DFT results

compound & space group & case & theory & remark & result \\
\hline
C2H4 adsorbed on amorphous Al2O3 with 7.2 OH per nm² & - & coverage 0.90 per nm², intact & rev-vdW-DF2//r²SCAN+rVV10 & not checked against measurements; one small patch, and a learned potential made the glass; the surface is metastable, as it has a lower form & electronic adsorption energy ΔE_ads, exothermic negative -0.38 eV \\
AlN(10-10) with 1 ML of OH on Al and 1 ML of H on N (1 ML = one per top-layer atom of that element) & - & C atom (in C6H18HfN3; bonded to 3 H and N; one of 6 alike) of the adsorbed product of the step O-H* + Hf(NMe2)4 → O-Hf(NMe2)3* + HNMe2, surface coverage 1.08 nm⁻² & HSE06 ΔSCF on r²SCAN+rVV10 geometries & not checked against measurements; the surface is metastable, as it has a lower form; the product may have lower forms & C 1s core-level shift with respect to C bound to 3 H and N in gas-phase Hf(NMe2)4 -1.17 eV \\
OH-functionalized 4H-SiC(0001) with one group on each top-layer Si atom & - & reaction O-H* + Ru(EtCp)2 → O-Ru(EtCp)* + EtCpH (Ru(EtCp)2 = bis(ethylcyclopentadienyl)ruthenium), 0.98 nm² supercell & r²SCAN+rVV10 & on the hexagonally stacked one of this polytype's two terraces & newly formed Ru-O bond length in the product 2.11 Å \\
single gas-phase pair of neutral V and Rh atoms & - & lowest electronic state found, head-on collision, vs. center-of-mass energy & scalar-relativistic CCSD(T) & not checked against measurements; less sure, as one determinant describes the pair poorly & r_min at 1 eV 1.544 Å; r_min at 3 eV 1.493 Å; r_min at 10 eV 1.381 Å; r_min at 1000 eV 0.595 Å \\
adsorbate-free Ru(0001) & - & C atom (bonded to 2 O and C) of intact adsorbed EtCOOH, surface coverage 0.99 nm⁻² & RPBE ΔSCF on r²SCAN+rVV10 geometries & its lab check passed, but had no case like this & C 1s binding energy (referenced to the Fermi level, calibrated to one measured line) 287.31 eV \\
Cu(111) with adsorbed CCCH₂O & - & - & RPBE//rev-vdW-DF2 & the same calculation in rev-vdW-DF2 missed its lab check & energy of formation from CH₄(g), H₂O(g) and H₂(g) 6.82 eV \\
gas-phase ion-pair formation e⁻ + P(vinyl)2 → P(vinyl)⁻ (rearranged) + C2H3⁺ + e⁻ & - & - & CCSD(T)//ωB97X-D3(BJ) & not checked against measurements & Eth (thermochemical, 0 K) 11.02 eV \\
polar orthorhombic (Pca21) ZrO2 with Ge on 6.25% of the cation sites & - & (001) film at +2% biaxial strain, one quasi-random Zr30Ge2O64 cell & r²SCAN+rVV10 & - & average Born effective charge of Ge 4.43 e; average Born effective charge of Zr 5.36 e; average Born effective charge of O -2.65 e \\
aqueous-phase silicon–oxygen bond scission by HF₂⁻ in silicon oxynitride modeled as the Si(NHSiH₃)(OSiH₃)(OH)-OSiH₃ cluster & - & 3 additional explicit water molecules, 1 M etchant, associative mechanism & ωB97M-V/C-PCM//B3LYP-D4 & this method missed its lab check & G(reactant complex) − G(separated reactants) at 25 °C 17.0 kJ mol⁻¹; activation free energy from the separated reactants to the first transition state (Si–F bond formation) at 25 °C 49.7 kJ mol⁻¹; Gibbs free energy of the first intermediate (adduct) relative to the separated reactants at 25 °C 31.8 kJ mol⁻¹; second-intermediate free energy referenced to the free reactants (adduct, 25 °C) 32.9 kJ mol⁻¹; G(TS3, Si-O breaking) − ΣG(isolated reactants) at 25 °C 44.9 kJ mol⁻¹; relative Gibbs energy of the post-reaction complex (25 °C, separated reactants as zero) 18.2 kJ mol⁻¹ \\
H interstitial in 1:1:4 (In:Ga:Zn) amorphous In-Ga-Zn oxide & - & average over sites & HSE06 (relaxed in HSE06) & a learned potential made the glass; not checked against measurements & lowest single-step proton hopping barrier between O atoms, charge state +1 0.63 eV \\
thermal ALD of IrSi on Si-terminated IrSi(011) (axes b < a < c) from IrCp(CO)2, then Si2Cl6, then H2 & - & doses: 10 Pa for 2 s then 100 Pa for 10 s then 100 Pa for 10 s, with 5 s purges & a mean-field microkinetic model on rev-vdW-DF2 (worse than guessing on published processes) & this model missed its lab check; growth from the precursor alone may be false; the precursor already loosens a ligand as it lands; the model has no sink for the precursor's carbon, so any that stays limits growth; no growth of IrSi, with solid C favoured; that may be false, as this functional puts deposition too far uphill & net areal density of Ir atoms added per cycle at 100 °C 0.00 atoms/nm²; net areal density of Si atoms added per cycle at 100 °C 0.00 atoms/nm² \\
gas-phase oxidative addition Ir(acac)(CO)2 + N2H4 → Ir(acac)(NH2)2(CO)2 & - & acac: acetylacetonate & transition-state theory with Eckart tunneling on r²SCAN-D4//ωB97X-D3(BJ) & the same calculation in ωB97M-V missed its lab check on rates; spin-contaminated; may be far slower at low pressure & base-10 logarithm of the limiting high-pressure rate constant k∞ in cm³ molecule⁻¹ s⁻¹ at 100 °C -37.4; base-10 logarithm of the limiting high-pressure rate constant k∞ in cm³ molecule⁻¹ s⁻¹ at 200 °C -32.5; base-10 logarithm of the limiting high-pressure rate constant k∞ in cm³ molecule⁻¹ s⁻¹ at 300 °C -29.2; base-10 logarithm of the limiting high-pressure rate constant k∞ in cm³ molecule⁻¹ s⁻¹ at 400 °C -26.9 \\
CHC adlayer on the Si-terminated Mo₅Si₃ (110) facet & - & surface cell area 1.01 nm² & r²SCAN+rVV10//rev-vdW-DF2 & not checked against measurements; the surface itself rearranges & mean reaction energy per adsorbate for forming the adlayer from CH₄(g) and H₂(g), at 7.0 nm⁻² 3.71 eV; mean reaction energy per adsorbate for forming the adlayer from CH₄(g) and H₂(g), at 8.0 nm⁻² 3.79 eV; mean reaction energy per adsorbate for forming the adlayer from CH₄(g) and H₂(g), at 9.0 nm⁻² 3.93 eV; mean reaction energy per adsorbate for forming the adlayer from CH₄(g) and H₂(g), at 9.9 nm⁻² 4.04 eV; mean reaction energy per adsorbate for forming the adlayer from CH₄(g) and H₂(g), at 11.9 nm⁻² 4.25 eV \\
iridium cluster (n = 4) on a monolayer MoS₂ support & - & most stable cluster geometry obtained, surface reaction not included & rev-vdW-DF2 & the same calculation in r2SCAN+rVV10 missed its lab check & average adatom–adatom binding energy per atom of the cluster, isolated-adatom reference (positive = attractive) 1.27 eV; energy per atom relative to the bulk metal 2.99 eV; per-atom atomization energy of the supported cluster, to free atoms and the bare surface 4.72 eV \\
clean (100) surface of TiN & - & C atom (in C3H5O2; bonded to 3 H and C) of reacted EtCOOH (split into C3H5O2 (on Ti) and H (on Ti)), surface coverage 0.86 nm⁻² & r²SCAN on r²SCAN+rVV10 geometries & other products may be lower & ground-state q_Bader(C) 0.01 e \\
Si(001)-(2×1):H & - & reaction Si3H8(g) + H* → SiH3* + Si2H6(g) (exchange with a surface group; the molecule's Si atom gives one of its own H atoms to the leaving group, and takes the surface's) at a surface Ge atom next to Si, 2.36 nm² surface cell & rev-vdW-DF2//r²SCAN+rVV10 & not checked against measurements & adsorption energy before reaction, E(adsorbed) − E(separated) -0.44 eV; E_rxn (separated products vs. separated reactants) -0.38 eV; energy change from separated reactants to products still adsorbed on the surface -0.70 eV; desorption energy of the gaseous product 0.32 eV \\
the reaction CH2C(O)CHCHCHCH* → CHCHCHCHC(CH)O* + H* on Ir(211) & - & - & RPBE//rev-vdW-DF2 & not checked against measurements & reaction energy relative to isolated adsorbed species, without coadsorbate interactions -0.13 eV \\
substrate-free HfO₂ film 6 cation layers thick, cut parallel to the (110) plane of the tetragonal P42/nmc crystal & - & indexing cell: 3.6 × 3.6 × 5.2 Å, in-plane lattice: relaxed, reference area: as cut, surfaces: bare, symmetry: fixed & HSE06 on r²SCAN+rVV10 geometries & this method missed its lab check; keeps its phase only while its symmetry is held; the k-mesh can miss a band edge & ionization energy from the bulk VBM averaged over both surfaces 9.15 eV \\
one Sn atom on free-standing pristine monolayer 1H-MoSe2 & - & - & r²SCAN+rVV10 & not checked against measurements; assumes that the spin changes freely & trans-sheet penetration energy barrier measured from the as-landed position 4.24 eV \\
CH₃CHCH(ads) → CH₃CCH(ads) + H(ads) on HfN(100) with mixed Hf/N termination & - & - & harmonic transition-state theory on RPBE//rev-vdW-DF2 & the program warned about an electronic state & log10 k_fwd (s⁻¹) at 200 °C 1.5; log10 k_fwd (s⁻¹) at 300 °C 3.4; log10 k_fwd (s⁻¹) at 400 °C 4.8; common logarithm of the rate constant of the back reaction in s⁻¹ per site, at 300 °C and unit coverages 3.8 \\
H⁻ + TiH₂Cl⁺ (rearranged) ion-pair channel of gas-phase TiH₃Cl under electron impact & - & - & r²SCAN-D4//ωB97X-D3(BJ) & not checked against measurements & Eth (thermochemical, 0 K) 9.25 eV \\
Mo(110), with half a layer of O in threefold hollows (2×1) & - & C atom (bonded to 2 O and C) of intact adsorbed CF3COOH, coverage 0.89 per nm² & RPBE ΔSCF on r²SCAN+rVV10 geometries & not checked against measurements; at best metastable, as a reacted form is lower & C 1s core-level shift relative to C bonded to 2 O and one C in gas-phase CF₃COOH after adding the work function of the adsorbate-free surface -3.75 eV \\
wurtzite AlN with 16.7% Ca and 16.7% Si on the cation sublattice & - & unstressed, one Al₃₂Ca₈Si₈N₄₈ SQS, uniform polarity inversion across the flat-layer hexagonal state & DFT-LDA & the same calculation in r2SCAN+rVV10 missed its lab check; real films switch at far lower fields & intrinsic coercive field from max. dE/dP along the path, forward switching 32.6 MV/cm; homogeneous-switching coercive field from the path's steepest slope, backward 33.1 MV/cm \\
fcc nickel & - & substitutional Ta impurity (Ta_Ni) & DFT (PBEsol) & the same calculation in RPBE missed its lab check & one third of the trace of the isotropic elastic dipole tensor, Tr(P)/3 (positive if the defect expands the lattice) 9.1 eV \\
In2 Pd1 Sr1 & Cmcm & at the r2SCAN equilibrium geometry, lattice constants ordered a < c < b & r²SCAN + Boltzmann transport with a constant mean free path & this method missed its lab check; the bands' parts of the mean Hall coefficient nearly cancel, so unequal scattering could change even its sign & ordinary Hall coefficient R0 at 295 K in a weak field parallel to a (negative for electron-like carriers) -2.49 ×10⁻¹⁰ m³/C; ordinary Hall coefficient for B ∥ b and ωcτ ≪ 1 at 295 K (RH < 0 for electrons) 5.00 ×10⁻¹⁰ m³/C; RH (ordinary, B → 0, B ∥ c, T = 295 K, negative if electron-like) 1.29 ×10⁻¹⁰ m³/C; directional mean of the ordinary Hall coefficient for ωcτ ≪ 1 at 295 K (RH < 0 for electrons) 1.26 ×10⁻¹⁰ m³/C \\
amorphous indium tin oxide with In:Sn = 9:1 & - & - & HSE06 hybrid DFT & a learned potential made the glass; not checked against measurements & ⟨me*⟩ 0.207 m_0 \\
O-site N dopant in amorphous InGaZnO (In/Ga/Zn = 2/2/1) & - & average over sites & DD-PBE0 & a learned potential made the glass; not checked against measurements, and a related check on crystals missed; a single hole may be bound too weakly & Ec − ε(1+/0) 1.40 eV; Ec − ε(0/1-) 1.16 eV; ε(1+/0) − Ev 2.08 eV; ε(0/1-) − Ev 2.32 eV \\
the (311) twin boundary in C11b WSi2 & - & - & r2SCAN meta-GGA & not checked against measurements & grain boundary formation energy 2.216 J m⁻²; Vxs/A 0.34 Å \\
Rh3 Te8 & R-3 & r2SCAN-relaxed structure & r²SCAN with spin–orbit coupling + Boltzmann transport with a constant mean free path & not checked against measurements; without dispersion, so weakly bound layers or chains may lie too far apart & transverse orbital magnetoresistance ratio averaged over three axes for field times mean free path of 100 T nm 0.51 %; transverse orbital magnetoresistance ratio averaged over three axes for field times mean free path of 1000 T nm 21 %; longitudinal orbital magnetoresistance Δρ/ρ at Bℓ = 100 T nm, averaged over three axes 0.35 %; longitudinal orbital magnetoresistance Δρ/ρ at Bℓ = 1000 T nm, averaged over three axes 8.0 % \\
gaseous POCl3⁻ & - & doublet, anion of: phosphoryl chloride & ωB97X-D3(BJ) & - & Hirshfeld partial charge on phosphorus 0.27 e; Hirshfeld partial charge on oxygen -0.42 e; least positive Hirshfeld charge at a single Cl center -0.32 e; most positive Cl net atomic charge by Hirshfeld partitioning -0.20 e; Hirshfeld spin population ρ_spin(P) 0.34; Hirshfeld spin population ρ_spin(O) 0.04 \\
bare monoclinic ZrO2(-111) & - & Cl atom (bonded to Hf) of intact adsorbed HfCl4, coverage 0.75 per nm² & r²SCAN ΔSCF on r²SCAN+rVV10 geometries & not checked against measurements; partly dissociated, with a bond stretched by over 18% & Cl 2p3/2 CLS vs. Hf-bonded Cl in gas-phase HfCl₄ -2.53 eV; initial-state component of the Cl 2p3/2 binding energy shift with respect to Cl bound to Hf in gaseous HfCl₄ -1.43 eV; Cl 2p3/2 final-state shift (screening part only) vs. Hf-bonded Cl in HfCl₄(g) -1.10 eV \\
O dopant on the N sublattice at the (10-10)-plane 180° domain wall in wurtzite AlN & - & zigzag IDB*, +2% biaxial strain perpendicular to c, q = +1, 93 Å² of wall per defect, moving wall constrained to stay flat & PBEsol on r²SCAN+rVV10 geometries & not checked against measurements; uncorrected for its images' field, which can attract the wall & barrier to the wall stepping through the defect in the more favorable direction 2.129 eV; barrier to the wall stepping through the defect in the less favorable direction 2.297 eV; Ea for domain-wall motion past the defect (overall, easy direction) 2.404 eV; Ea for domain-wall motion past the defect (overall, hard direction) 2.412 eV \\